First-principles data

crystal	space group	case	theory	remark	result
Si2N• center near the Si3N4/Si(111) interface	-	distance from interface 1 into the amorphous Si3N4: 0.8 Å	HISS	one site in one model; a nearby site is lower; a lower state of another sort isn't counted; the same calculation in HSE06 missed its lab check	disproportionation energy U_eff for 2 D^q → D^(q+1) + D^(q−1), q = 0 0.91 eV
zinc-blende GaAs	F-43m	As vacancy, charge +1, atom: Ga with 3 As at 2.50 to 2.60 Å and 1 Ga at 3.01 Å, 2.0 Å from the defect	HSE06 ΔSCF on r2SCAN geometries	such values missed their lab check, which had only other elements; one k-point can split like atoms by about 0.3 eV	ΔEB(Ga 2p) relative to the perfect crystal 0.07 eV
P in place of one Si atom in the top plane of the Mo/Si-terminated tetragonal MoSi2(110) surface	-	-	rev-vdW-DF2	-	P height above the topmost atoms of the clean surface -0.02 angstrom; off-site displacement of P 0.06 angstrom; P–Mo NN distance 2.52 angstrom; P–Si NN distance 2.59 angstrom; partial charge on P from Bader analysis -0.64 e; largest shift in a host atom's position 0.10 angstrom
gaseous GeH3(NMe2)	-	name: (dimethylamino)germane	PBE0-D3(BJ)//ωB97X-D3(BJ)	not checked against measurements	ionization energy without geometry relaxation 8.18 eV; AIE 7.58 eV